[r2SCAN+rVV10] shorted Hf0.5Zr0.5O2-based FeCAP (Pca21 phase, (111) orientation) with Ir(111) electrodes, 6 cation planes thick, ordered alloy, fcc Ir strained to fit the film, abrupt single-domain model, polarization counted from cubic fluorite, with 1 O removed for each outermost cation at its top interface, polarized away from the top interface, at the interface that the polarization points toward (remark: not checked against measurements): distance from the film's outermost cations to the electrode's first plane = 2.74 Å, buckling of the electrode's first plane = 0.17 Å, Bader charge of the nearer half of the electrode = -1.43 e/nm², mean Bader charge of the film's outermost O = -1.24 e, greatest height of the film's O beyond its outermost cations = 0.76 Å
[r2SCAN+rVV10] shorted Pt(110)/t-ZrO2(100) (P42/nmc)/Pt(110) capacitor, 8 cation planes thick, clamped to the polar phase's lattice, pseudocubic indices, fourfold axis in the plane along the polar phase's long axis, fcc Pt strained to fit the film, abrupt single-domain model, at the wider of its two interfaces (remark: not checked against measurements; the electrode is strained by up to 5.3%; an electrode reconstructed): distance from the film's outermost cations to the electrode's first plane = 2.66 Å, buckling of the electrode's first plane = 0.80 Å, Bader charge of the nearer half of the electrode = -0.37 e/nm², mean Bader charge of the film's outermost O = -1.16 e, greatest height of the film's O beyond its outermost cations = 1.06 Å
[r2SCAN+rVV10] a shorted capacitor of tetragonal (P4mm) PbZr0.5Ti0.5O3 (001) between Co-ended CoAl(001) electrodes, 16 cation planes thick, ending in (Zr,Ti)O2 below and PbO above, ordered alloy, CsCl-type CoAl strained to fit the film, abrupt single-domain model, polarized toward the top interface, at the interface that the polarization points away from (remark: not checked against measurements): distance from the film's outermost cations to the electrode's first plane = 2.19 Å, buckling of the electrode's first plane = 0.01 Å, Bader charge of the nearer half of the electrode = 2.44 e/nm², mean Bader charge of the film's outermost O = -1.21 e, greatest height of the film's O beyond its outermost cations = 0.34 Å
[r2SCAN+rVV10] W/o-Hf0.5Zr0.5O2/W stack in short circuit ((001)-oriented Pca2_1 film, (110)-oriented metal), 8 cation planes thick, ordered alloy, bcc W strained to fit the film, single domain, polarization counted from cubic fluorite, with Ge in place of all the outermost cations at its top interface, polarized toward the top interface, at the interface that the polarization points away from (remark: not checked against measurements; an interface reacted): distance from the film's outermost cations to the electrode's first plane = 2.78 Å, buckling of the electrode's first plane = 0.23 Å, Bader charge of the nearer half of the electrode = 3.17 e/nm², mean Bader charge of the film's outermost O = -1.26 e, greatest height of the film's O beyond its outermost cations = 1.47 Å
[r2SCAN+rVV10] a shorted capacitor of polar (Pca21) Hf0.5Zr0.5O2 (111) between Pt(111) electrodes, 6 cation planes thick, ordered alloy, fcc Pt strained to fit the film, abrupt single-domain model, polarization counted from cubic fluorite, with 1/2 O removed for each outermost cation at its top interface, polarized away from the top interface, at the interface that the polarization points toward (remark: not checked against measurements): distance from the film's outermost cations to the electrode's first plane = 2.73 Å, buckling of the electrode's first plane = 0.36 Å, Bader charge of the nearer half of the electrode = -1.69 e/nm², mean Bader charge of the film's outermost O = -1.22 e, greatest height of the film's O beyond its outermost cations = 0.82 Å
[r2SCAN+rVV10] a shorted capacitor of tetragonal (P4mm) BaTiO3 (001) between Fe(001) electrodes, 16 cation planes thick, ending in TiO2 below and BaO above, bcc Fe strained to fit the film, abrupt single-domain model, polarized away from the top interface, reached by spontaneous reversal from the opposite polarity, at the interface that the polarization points toward (remark: not checked against measurements): distance from the film's outermost cations to the electrode's first plane = 1.88 Å, buckling of the electrode's first plane = 0.00 Å, Bader charge of the nearer half of the electrode = 2.23 e/nm², mean magnetic moment in the electrode's first plane = 2.92 μB, mean Bader charge of the film's outermost O = -1.27 e, greatest height of the film's O beyond its outermost cations = -0.05 Å
[r2SCAN+rVV10] MFM capacitor of wurtzite-structure Al0.67Sc0.33N (0001) on Pt(111) and under Pd(111), with the electrodes shorted, 8 cation planes thick, ordered alloy with zigzag chains of the rarer cation, fcc Pt and fcc Pd strained to fit the film, abrupt single-domain model, polarized away from the top interface, at the interface that the polarization points toward (remark: not checked against measurements): distance from the film's outermost cations to the electrode's first plane = 2.41 Å, buckling of the electrode's first plane = 0.10 Å, Bader charge of the nearer half of the electrode = -5.28 e/nm², mean Bader charge of the film's outermost N = -2.18 e, greatest height of the film's N beyond its outermost cations = -0.45 Å
[r2SCAN+rVV10] a shorted capacitor of tetragonal (P4mm) PbTiO3 (001) between Cu(001) electrodes, 16 cation planes thick, ending in TiO2 below and PbO above, fcc Cu strained to fit the film, abrupt single-domain model, polarized toward the top interface, reached by spontaneous reversal from the opposite polarity, at the interface that the polarization points away from (remark: not checked against measurements; the electrode is strained by up to 8.7%; the film reconstructed here): distance from the film's outermost cations to the electrode's first plane = 2.25 Å, buckling of the electrode's first plane = 0.00 Å, Bader charge of the nearer half of the electrode = 2.82 e/nm², mean Bader charge of the film's outermost O = -1.21 e, greatest height of the film's O beyond its outermost cations = 0.33 Å